We ran r2SCAN with spin-orbit coupling on ZnInAsTe [R3m] and found that its r2SCAN valence-band split-off energy is 0.543 eV, its VB-edge spin splitting Δv from r2SCAN is 0.000 meV, its VBM k-linear spin-splitting strength (r2SCAN+SOC) is 0.02 eV Å, its Rashba-like share of the spin pattern at the top of the valence band (r2SCAN meta-GGA) is 0.00 % and its CB-edge spin splitting Δc from r2SCAN is 0.000 meV. We ran r2SCAN+rVV10 on CaGeSe2 [Pm] and found that its shear elastic modulus is 23 GPa and its Young's modulus E is 59 GPa. When WN2 (tungsten dinitride) [P6_422] is calculated with HSE06, the computed Eg (direct) is 1.80 eV. We ran r2SCAN on Fe5Ga2Ge [I4/mmm] and found that its shear elastic modulus is 65 GPa and its Young's modulus E is 169 GPa. When a CaMg3Cu(212) slab [Pnma] is calculated with r2SCAN, the electron work function is 3.50 eV. We ran r2SCAN+rVV10 on LiSn2Se3 [Immm] and found that its shear elastic modulus is 27 GPa and its Young's modulus E is 68 GPa. We ran r2SCAN on MgCd4O5 [I-4] and found that its E_f is -1.50 eV atom⁻¹. We ran r2SCAN+U on Li4Cr2Ti3V3O16 [P1] and found that its E_f is -2.73 eV atom⁻¹. When a Ti4SiN2(20-21) slab [P6_3/mmc] is calculated with r2SCAN, the surface energy γ is 1.98 J m⁻². We ran r2SCAN on Hf4Fe4Ge7 [I4/mmm] and found that its shear elastic modulus is 90 GPa and its Young's modulus E is 223 GPa. We ran HSE06 on Ho2HgO4 [C2/m] (remark: 4f levels left out) and found that its computed Eg (direct) is 3.76 eV and its computed band gap including spin-orbit coupling is 3.66 eV. We ran r2SCAN+rVV10 on Cd2ZnS3 [Cc] and found that its volume is 22.9 Å³ per atom. When TiW2O8 [C2/m] is calculated with G0W0 with spin-orbit coupling, the computed band gap is 4.04 eV. When Sr3Nb4O12 [Im-3m] is calculated with r2SCAN, the E_f is -3.12 eV atom⁻¹. We ran r2SCAN+rVV10 on AgZn2InTe4 [I-42m] (remark: no self-trapped carrier was found) and found that its EST (hole) is 0.00 eV. We ran r2SCAN on LiAsN2 [Pna2_1] and found that its total magnetic moment per atom is 0.00 μB per atom.